DFT results

Compound & Symmetry & Method & Remark & Result \\
\hline
Pm-3m TiRu(111) on Fm-3m Au(111), fit 2 & - & r²SCAN+rVV10 & - & work of separation 3.45 J/m^2; shortest interfacial contact distance 2.63 Å; V_CPD -0.970 eV \\
Pnma LaAsTe(001) on P-3m1 La2O2Se(01-11) & - & r²SCAN+rVV10 & - & work of separation 1.02 J/m^2; shortest interfacial contact distance 2.97 Å; interface dipole 0.492 eV \\
Ag (100) on a CaS (100) substrate, coincidence cell 2 & - & r²SCAN+rVV10 & this method failed a lab check: work of separation & work of separation 0.754 J/m^2 \\
K0.5Ag0.5TaO3/LaScO3 heterojunction on PbSnO3(001) & - & a dielectric-dependent hybrid + SOC & - & valence band offset ΔEv (positive if lower in LaScO3) 0.311 eV; computed band gap of K0.5Ag0.5TaO3 3.51 eV; computed band gap of LaScO3 6.15 eV \\
Fm-3m Ag(100) on C2/m Y2Si2O7(110) & - & r²SCAN+rVV10 & - & shortest interfacial contact distance 2.37 Å; interface dipole 0.566 eV \\
InAl3Sb4 (indium aluminum antimonide) & P-43m & r²SCAN+rVV10 & - & total magnetic moment per atom 0.00 Bohr magnetons per atom \\
F-43m BN(111)A on C2/c ZnSiO3(100), fit 2 & - & r²SCAN+rVV10 & - & work of separation 2.32 J/m^2; shortest interfacial contact distance 1.48 Å; interface dipole 1.62 eV \\
Bi(0001) on Li2O(111) (antifluorite structure) & - & r²SCAN+rVV10 with HSE06 band edges & - & n-type Schottky barrier 5.18 eV \\
In0.5Ga0.5As/In0.1875Al0.0625Ga0.75As heterojunction on In0.3125Al0.6875As(001) & - & HSE06 + SOC & - & conduction band offset ΔEc (positive if lower in In0.5Ga0.5As) 0.164 eV; valence band offset ΔEv (positive if lower in In0.1875Al0.0625Ga0.75As) 0.0491 eV; computed band gap of In0.5Ga0.5As 0.715 eV; computed band gap of In0.1875Al0.0625Ga0.75As 0.927 eV \\
NbAs (101) on a SrCaSn (101) substrate & - & r²SCAN+rVV10 & this method failed a lab check: work of separation & work of separation 1.91 J/m^2 \\
Sm2O2S (0001) on an AlP (111)B substrate, coincidence cell 3 & - & r²SCAN+rVV10 & - & work of separation 1.39 J/m^2; shortest interfacial contact distance 1.73 Å; interface dipole -0.347 eV \\
Cu3Al (100) on a Bi4Te3 (10-14) substrate & - & r²SCAN+rVV10 & this method failed a lab check: work of separation & work of separation 1.32 J/m^2 \\
Ti (10-10) on a Pt6Si5 (001) substrate & - & r²SCAN+rVV10 & - & work of separation 4.59 J/m^2; shortest interfacial contact distance 2.51 Å; V_CPD -1.26 eV \\
Cu2O (110) grown on DyNiSb (110) & - & r²SCAN+rVV10 with HSE06 band edges & 4f levels left out & valence band offset ΔEv (positive if lower in DyNiSb) -1.18 eV; conduction band offset ΔEc (positive if lower in DyNiSb) 0.340 eV \\
Ti5Al2C3 (0001) on a BiAlO3 (11-20) substrate & - & r²SCAN+rVV10 & - & shortest interfacial contact distance 1.99 Å; interface dipole 0.764 eV \\
Hf6Zn6N & Fd-3m & r²SCAN & the magnetic order is undecided & maximum on-site magnetic moment 0.07 μ_B; magnetic polarization J 0.07 T; magnitude of the spin polarization at the Fermi level 22 %; energy advantage of parallel spin alignment over the best alternative arrangement 2 meV per magnetic atom \\
Al (111) on a Se (10-10) substrate & - & r²SCAN+rVV10 & this method failed a lab check: work of separation & work of separation 1.42 J/m^2 \\
HfNb on amorphous Al2O3 & - & r²SCAN & a learned potential made the glass & Φm of the separated electrode 3.55 eV; unrelaxed W_sep 3.66 J/m^2 \\
GaP (001) covered by Al & - & r²SCAN & - & specific interfacial energy 0.339 J/m^2 \\
As3In4Sb & P-43m & r²SCAN+rVV10 & - & V/N 29.7 Å³/atom \\
Rb2S3 (110) grown on Si (111) & - & r²SCAN+rVV10 with HSE06 band edges & - & valence band offset ΔEv (positive if lower in Si) -0.780 eV; conduction band offset ΔEc (positive if lower in Si) 0.499 eV \\
Ba3Nb2O8 (01-12) with a Ca (100) overlayer, coincidence cell 2 & - & r²SCAN+rVV10 with HSE06 band edges & this method failed a lab check: a barrier's change between two metals on one substrate & n-type Schottky barrier 0.443 eV; p-type Schottky barrier 5.75 eV \\
Sc2O3 (110) on a SiO2 (100) [I-42d] substrate & - & r²SCAN+rVV10 & - & shortest interfacial contact distance 1.61 Å \\
cubic ZnS (110) grown on ZnSnP2 (100) & - & r²SCAN+rVV10 with HSE06 band edges & - & valence band offset ΔEv (positive if lower in ZnSnP2) -0.837 eV; conduction band offset ΔEc (positive if lower in ZnSnP2) 0.849 eV \\
GaSb (110) covered by MoSi2 & - & r²SCAN with HSE06 band edges & this method failed a lab check: a barrier's change between two contacts on one III–V crystal; this method failed a lab check: a barrier's change between two nitrides or other such compounds on Si or Ge & n-type Schottky barrier 0.285 eV; p-type Schottky barrier 0.252 eV \\
1L BiOI/Cu (111) interface & - & r²SCAN+rVV10 & - & unrelaxed work of adhesion 0.479 J/m^2; vertical distance between the monolayer and the surface 2.83 Å; contact work function 5.04 eV; shift of the vacuum level caused by the 2D overlayer -0.786 eV \\
SnSe2 on In2Se3-tet & - & r²SCAN+rVV10 with HSE06 band edges & unreliable, as it has next to no gap & conduction band offset ΔEc (positive if lower in In2Se3-tet) -1.01 eV \\
KF (100) grown on SrO (100), coincidence cell 2 & - & r²SCAN+rVV10 with HSE06 band edges & - & valence band offset ΔEv (positive if lower in SrO) -3.46 eV; conduction band offset ΔEc (positive if lower in SrO) 0.169 eV \\
hexagonal MoTe2 (0001) on a Ba4Sb2O (001) substrate & - & r²SCAN+rVV10 & - & work of separation 0.412 J/m^2; shortest interfacial contact distance 3.56 Å; interface dipole 0.909 eV \\
Mg3MoO6 (magnesium molybdenum oxide) & R3 & DD-r²SCANH with spin-orbit coupling & - & minimum direct energy gap less the fundamental gap with the dielectric-dependent hybrid DD-r²SCANH 0.15 eV \\
monolayer WS2 on Ti3C2Cl2 & - & r²SCAN+rVV10 with HSE06 band edges & this method failed a lab check: a barrier's change between two contacts, against spectra & n-type Schottky barrier 0.835 eV; p-type Schottky barrier 1.23 eV \\
PtS2/Mo0.5W0.5Se2 bilayer & - & r²SCAN+rVV10 & - & binding energy per unit area 16.3 meV/Å^2; vertical distance between the layers 3.44 Å; interface dipole 0.107 eV \\